Computed values

| crystal | symmetry | case | functional | remark | equilibrium activation energy of diffusion by vacancies, from its most stable site [eV] |
|---|---|---|---|---|---|
| osmium | #194 | dissolved Ir | RPBE on r2SCAN geometries | the same calculation in r2SCAN missed its lab check on differences between solutes | 5.91 |
| tungsten | #223 | dissolved Ga | PBEsol on r2SCAN geometries | the same calculation in r2SCAN missed its lab check on differences between solutes | 6.35 |
| niobium metal | #229 | dissolved La | PBEsol on r2SCAN geometries | the same calculation in r2SCAN missed its lab check on differences between solutes | 3.04 |
| titanium | #194 | dissolved Hf | optB86b-vdW on r2SCAN geometries | the same calculation in r2SCAN missed its lab check on differences between solutes; this route is in doubt | 2.61 |
| iridium | #225 | dissolved Be | optB86b-vdW on r2SCAN geometries | the same calculation in r2SCAN missed its lab check on differences between solutes | 3.53 |
| Re | P63/mmc | dissolved Rh | DFT-r2SCAN | this method missed its lab check on differences between solutes | 5.30 |